Simulation summary

We ran transition-state theory on r²SCAN+rVV10 on one He atom in densified vitreous SiO2 (remark: not checked against measurements; the glass is a bond-switching model; uncertain by an order of magnitude or more; a real film may be far more permeable) and found that its 5-cell median of log₁₀ permeability at 25 °C in the dilute limit, with permeability in mol·m/(m²·s·Pa) is -22.0, its 5-cell median of log₁₀ permeability at 200 °C in the dilute limit, with permeability in mol·m/(m²·s·Pa) is -18.8, its 5-cell median of log₁₀ permeability at 400 °C in the dilute limit, with permeability in mol·m/(m²·s·Pa) is -17.1 and its 5-cell median of log₁₀ permeability at 900 °C in the dilute limit, with permeability in mol·m/(m²·s·Pa) is -15.4. When one Cl2 molecule in Si32C16O48H32 model of organosilicate glass (SiCOH) in which one bridge in four is CH2 is calculated with transition-state theory on r²SCAN+rVV10 (remark: not checked against measurements; the glass is a bond-switching model; for the intact gas, which may also react with the glass; may be too low, as a cell with no path isn't counted; uncertain by an order of magnitude or more; a real film may be far more permeable; in some cells one of the path's saddles is unconfirmed, so the barrier may be too low), the 2-cell median of log₁₀ permeability at 200 °C in the dilute limit, with permeability in mol·m/(m²·s·Pa) is -41.3 and the 2-cell median of log₁₀ permeability at 400 °C in the dilute limit, with permeability in mol·m/(m²·s·Pa) is -33.7. We ran transition-state theory on r²SCAN+rVV10 on one Cl2 molecule in FSG (SiOF) with 7 at.% F (modeled as Si36F8O68) (at the bottleneck of one simulation cell, within a ring of 11 Si and 11 O, centered 2.14 Å from the nearest atom of the unperturbed glass, shortest contact Cl···O 2.73 Å) (remark: not checked against measurements; the glass is a bond-switching model; uncertain by an order of magnitude or more; a real film may be far more permeable) and found that its log10 permeability coefficient (mol m⁻¹ s⁻¹ Pa⁻¹) for that cell at 200 °C, dilute gas is -31.3, its log10 permeability coefficient (mol m⁻¹ s⁻¹ Pa⁻¹) for that cell at 400 °C, dilute gas is -26.8 and its log10 permeability coefficient (mol m⁻¹ s⁻¹ Pa⁻¹) for that cell at 900 °C, dilute gas is -22.1. We ran transition-state theory on rev-vdW-DF2 on r²SCAN+rVV10 geometries on one Ar atom in amorphous SiBCN with 8% H (modelled as Si28B24N54C8H10) (remark: not checked against measurements; the glass is a bond-switching model; may hold only below about 10^5 Pa; uncertain by an order of magnitude or more; a real film may be far more permeable) and found that its 5-cell median of log₁₀ permeability at 25 °C in the dilute limit, with permeability in mol·m/(m²·s·Pa) is -42.3. We ran transition-state theory on PBE0-D3(BJ) on r²SCAN+rVV10 geometries on one NH3 molecule in organosilica glass (SiCOH) with Si:CH3 = 3:1 (model composition Si30C10O55H30) (remark: not checked against measurements; the glass is a bond-switching model; uncertain by an order of magnitude or more; a real film may be far more permeable; in some cells what the saddle joins is unconfirmed, or a lower path may be missing, or the top is approximate, as no saddle converged) and found that its 5-cell median of log₁₀ permeability at 200 °C in the dilute limit, with permeability in mol·m/(m²·s·Pa) is -18.8 and its 5-cell median of log₁₀ permeability at 400 °C in the dilute limit, with permeability in mol·m/(m²·s·Pa) is -17.5. We ran transition-state theory on PBE0-D3(BJ) on r²SCAN+rVV10 geometries on one HF molecule in amorphous silicon oxycarbide with 9% C and no H (modelled as Si42C10O64) (remark: not checked against measurements; the glass is a bond-switching model; may hold only below about 10^3 Pa; for the intact gas, which may also react with the glass; uncertain by an order of magnitude or more; a real film may be far more permeable; in some cells a lower path may be missing, or one of the path's saddles is unconfirmed, so the barrier may be too low) and found that its 5-cell median of log₁₀ permeability at 25 °C in the dilute limit, with permeability in mol·m/(m²·s·Pa) is -14.4. When one NO molecule in amorphous C96H54 (a-C:H, [H] = 36 at.%) is calculated with transition-state theory on rev-vdW-DF2 on r²SCAN+rVV10 geometries (remark: not checked against measurements; the glass is a bond-switching model; the search can miss sites where the gas takes an electron or reacts; uncertain by an order of magnitude or more; a real film may be far more permeable; in some cells a lower path may be missing, or the barrier is only a lower bound for its path, or the gas reacts beyond the saddle), the 5-cell median of log₁₀ permeability at 200 °C in the dilute limit, with permeability in mol·m/(m²·s·Pa) is -29.7 and the 5-cell median of log₁₀ permeability at 400 °C in the dilute limit, with permeability in mol·m/(m²·s·Pa) is -25.4. When one Ar atom in trigonally bonded (sp²) a-BN is calculated with transition-state theory on rev-vdW-DF2 on r²SCAN+rVV10 geometries (remark: not checked against measurements; the glass is a bond-switching model; uncertain by an order of magnitude or more; a real film may be far more permeable; in some cells counted from a lower form of the glass, or one of the path's saddles is unconfirmed, so the barrier may be too low), the 5-cell median of log₁₀ permeability at 25 °C in the dilute limit, with permeability in mol·m/(m²·s·Pa) is -71.0, the 5-cell median of log₁₀ permeability at 200 °C in the dilute limit, with permeability in mol·m/(m²·s·Pa) is -50.0 and the 5-cell median of log₁₀ permeability at 400 °C in the dilute limit, with permeability in mol·m/(m²·s·Pa) is -39.3. When one HF molecule in amorphous organosilicate dielectric (SiCOH) containing one -CH3 group per silicon atom (simulated as Si22C22O33H66) (at the bottleneck of one simulation cell, centered 1.59 Å from the nearest atom of the unperturbed glass, shortest guest–host contact H···H 1.98 Å) is calculated with transition-state theory on r²SCAN+rVV10 (remark: not checked against measurements; the glass is a bond-switching model; may hold only below about 10^3 Pa; uncertain by an order of magnitude or more; a real film may be far more permeable), the log10 permeability coefficient (mol m⁻¹ s⁻¹ Pa⁻¹) for that cell at 25 °C, dilute gas is -13.7. When one triplet O2 molecule in a-Si4O5N2 (at the bottleneck of one cell, ring of 8 Si, 3 N and 5 O atoms, centered 1.96 Å from the nearest atom of the unperturbed glass, shortest contact O–O 2.42 Å) is calculated with transition-state theory on r²SCAN+rVV10 (remark: not checked against measurements; a learned potential made the glass; the search can miss sites where the gas takes an electron or reacts; uncertain by an order of magnitude or more; a real film may be far more permeable), the log10 permeability coefficient (mol m⁻¹ s⁻¹ Pa⁻¹) for that cell at 25 °C, dilute gas is -29.0, the log10 permeability coefficient (mol m⁻¹ s⁻¹ Pa⁻¹) for that cell at 200 °C, dilute gas is -23.9, the log10 permeability coefficient (mol m⁻¹ s⁻¹ Pa⁻¹) for that cell at 400 °C, dilute gas is -21.2 and the log10 permeability coefficient (mol m⁻¹ s⁻¹ Pa⁻¹) for that cell at 900 °C, dilute gas is -18.4. We ran transition-state theory on r²SCAN+rVV10 on one CO2 molecule in P-doped silica glass (PSG, atomic P/Si = 1/8, Si32P4O74 supercell) (single-cell bottleneck in a ring containing 7 silicon, 1 phosphorus and 8 oxygen atoms, center-to-nearest-atom distance 2.04 Å in the pristine glass, closest approach 2.48 Å between C and O) (remark: not checked against measurements; the glass is a bond-switching model; may hold only below about 10^4 Pa; uncertain by an order of magnitude or more; a real film may be far more permeable) and found that its log10 permeability coefficient (mol m⁻¹ s⁻¹ Pa⁻¹) for that cell at 25 °C, dilute gas is -32.7. We ran transition-state theory on rev-vdW-DF2 on r²SCAN+rVV10 geometries on one Ar atom in a-HfO2 (remark: not checked against measurements; a learned potential made the glass; uncertain by an order of magnitude or more; a real film may be far more permeable; in some cells a lower path may be missing) and found that its 5-cell median of log₁₀ permeability at 25 °C in the dilute limit, with permeability in mol·m/(m²·s·Pa) is -104.1, its 5-cell median of log₁₀ permeability at 200 °C in the dilute limit, with permeability in mol·m/(m²·s·Pa) is -71.0 and its 5-cell median of log₁₀ permeability at 400 °C in the dilute limit, with permeability in mol·m/(m²·s·Pa) is -54.2. We ran transition-state theory on r²SCAN+rVV10 on one Cl2 molecule in organosilica glass (SiCOH) with Si:CH3 = 3:2 (model composition Si27C18O45H54) (at the bottleneck of one simulation cell, centered 1.96 Å from the nearest atom of the unperturbed glass, shortest guest–host contact Cl···H 2.62 Å) (remark: not checked against measurements; the glass is a bond-switching model; for the intact gas, which may also react with the glass; a lower path may be missing; uncertain by an order of magnitude or more; a real film may be far more permeable) and found that its log10 permeability coefficient (mol m⁻¹ s⁻¹ Pa⁻¹) for that cell at 200 °C, dilute gas is -17.1 and its log10 permeability coefficient (mol m⁻¹ s⁻¹ Pa⁻¹) for that cell at 400 °C, dilute gas is -16.5. We ran transition-state theory on r²SCAN+rVV10 on one CO2 molecule in a-SiCN:H with 21 at.% H (modeled as Si46N32C26H28) (remark: not checked against measurements; the glass is a bond-switching model; for the intact gas, which may also react with the glass; may be too low, as a cell with no path isn't counted; uncertain by an order of magnitude or more; a real film may be far more permeable; in some cells the gas reacts beyond the saddle) and found that its 2-cell median of log₁₀ permeability at 25 °C in the dilute limit, with permeability in mol·m/(m²·s·Pa) is -37.7, its 2-cell median of log₁₀ permeability at 200 °C in the dilute limit, with permeability in mol·m/(m²·s·Pa) is -29.6 and its 2-cell median of log₁₀ permeability at 400 °C in the dilute limit, with permeability in mol·m/(m²·s·Pa) is -25.4. We ran transition-state theory on r²SCAN+rVV10 on one Ne atom in amorphous Si40O40N18C10H14 cell representing SiOCN with 11 at.% H (remark: not checked against measurements; the glass is a bond-switching model; uncertain by an order of magnitude or more; a real film may be far more permeable; in some cells the top is approximate, as no saddle converged) and found that its 5-cell median of log₁₀ permeability at 25 °C in the dilute limit, with permeability in mol·m/(m²·s·Pa) is -18.8, its 5-cell median of log₁₀ permeability at 200 °C in the dilute limit, with permeability in mol·m/(m²·s·Pa) is -16.9 and its 5-cell median of log₁₀ permeability at 400 °C in the dilute limit, with permeability in mol·m/(m²·s·Pa) is -15.9. We ran transition-state theory on r²SCAN+rVV10 on one Ar atom in a-HfSiO4 (single-cell bottleneck in a ring containing 3 hafnium, 4 silicon and 7 oxygen atoms, center-to-nearest-atom distance 1.53 Å in the pristine glass, closest approach 2.58 Å between Ar and O) (remark: not checked against measurements; a learned potential made the glass; uncertain by an order of magnitude or more; a real film may be far more permeable) and found that its log10 permeability coefficient (mol m⁻¹ s⁻¹ Pa⁻¹) for that cell at 25 °C, dilute gas is -50.8, its log10 permeability coefficient (mol m⁻¹ s⁻¹ Pa⁻¹) for that cell at 200 °C, dilute gas is -37.3, its log10 permeability coefficient (mol m⁻¹ s⁻¹ Pa⁻¹) for that cell at 400 °C, dilute gas is -30.4 and its log10 permeability coefficient (mol m⁻¹ s⁻¹ Pa⁻¹) for that cell at 900 °C, dilute gas is -23.4.